Task: estimate the DFT-r2SCAN result for YPdAlSi$_{2}$ [I$\bar{4}$m2].
Answer: E$_{form}$ -0.76 eV atom⁻¹

Task: estimate the PBEsol+DMFT result for CsMnSe$_{2}$ [I$\bar{4}$m2].
Answer: largest lasting magnetic moment of any d shell in the paramagnetic regime 3.924 μ_B and largest equal-time local magnetic moment of any d shell 4.066 μ_B